Computed values

Formula & System & Functional & Remark & Result \\
\hline
perovskite BaZrO3 with 1 Ba for Zr and 1 O vacancy in 8 formula units & lowest arrangement found, stress-free, space group P1 & PBEsol & not checked against measurements & lowest zone-center optical phonon (39-atom cell, no LO-TO splitting) 49 cm-1; highest zone-center optical phonon (39-atom cell, no LO-TO splitting) 764 cm-1 \\
perovskite SrZrO3 with 1 Al for Zr and 1 Ta for Zr in 8 formula units & lowest arrangement found, stress-free, space group P-1 & PBEsol & not checked against measurements & lowest zone-center optical phonon (40-atom cell, no LO-TO splitting) 31 cm-1; highest zone-center optical phonon (40-atom cell, no LO-TO splitting) 820 cm-1 \\
(La, Sc) co-substituted perovskite BaTiO$_3$ (4 La on Ba sites and 4 Sc on Ti sites per 8 formula units) & one SQS realization, σ = 0, space group Cc & PBEsol & not checked against measurements & lowest zone-center optical phonon (40-atom cell, no LO-TO splitting) 52 cm-1; highest zone-center optical phonon (40-atom cell, no LO-TO splitting) 756 cm-1 \\
a (110) superlattice of perovskite SrTiO3 and SrHfO3 & 2 and 2 cation planes in turn, stress-free, space group Pc & PBEsol & not checked against measurements & lowest zone-center optical phonon (80-atom cell, no LO-TO splitting) 63 cm-1; highest zone-center optical phonon (80-atom cell, no LO-TO splitting) 836 cm-1 \\
(Sr, Zr) co-substituted perovskite BaTiO$_3$ (2 Sr on Ba sites and 2 Zr on Ti sites per 8 formula units) & single SQS, zero stress, space group Cm & PBEsol & not checked against measurements & lowest zone-center optical phonon (40-atom cell, no LO-TO splitting) 44 cm-1; highest zone-center optical phonon (40-atom cell, no LO-TO splitting) 828 cm-1 \\